amorphous InGaZnO4 (cooled at 270 K/ps), O atom (bonded to 1 In and 2 Ga; 3.98 Å from the defect) at an O vacancy holding two H (charge +2; as one H on metal and a hydroxyl; the missing O was bonded to 2 In and 2 Ga; nearest metals Ga at 1.8 Å, In at 2.0 Å, Ga at 2.4 Å, In at 2.6 Å and In at 3.7 Å) by LAK on r2SCAN geometries (remark: such values missed their lab check; a learned potential made the glass) → C_Q (e²qQ/h) of ¹⁷O 5.17 MHz